Calculated properties

Q: What does B3LYP-D4/C-PCM give for the first intermediate in the aqueous cleavage of the Si-O bond of SiF3-OSn(OH)3 (a cluster model of a silicate of Sn) by HF2⁻ (3 further explicit waters, etchant at 1 mol/L, associative path; at this point: adduct)?
A: The Si–O(leaving group) distance is 1.616 Å.